| formula | system | functional | remark | result |
|---|---|---|---|---|
| oxygen vacancy with incorporated nitrogen near the interface between amorphous HfO2 and the amorphous In3GaZn2O8 beneath it | 6.4 Å into the amorphous In3GaZn2O8 from interface 1 | HISS | one site in one model; a metastable level in HSE06; the glass itself may hold the carrier; the same calculation in HSE06 missed its lab check | ε(0/-1) − E_VBM, a-In3GaZn2O8 2.39 eV |
| oxygen vacancy (V_O) close to the interface between amorphous Al2O3 and amorphous In3GaZn2O8 | 0.1 Å into the amorphous In3GaZn2O8 from interface 1, at a site bonded to 1 Al + 1 Ga + 1 In | HISS | one site in one model; one charge is only metastable; a lower structure may be missing; the same calculation in HSE06 missed its lab check | ε(+2/+1) − E_VBM, a-In3GaZn2O8 4.36 eV |